First-principles data

At the rev-vdW-DF2 level, OH adsorbed on the Rh(111) surface precovered with 9.9 × 10^14 F atoms/cm² (1.01 nm² cell) shows a shortest O–Rh bond length between adsorbate and surface of 2.04 angstrom and an O–H bond distance in the adsorbate of 1.01 angstrom.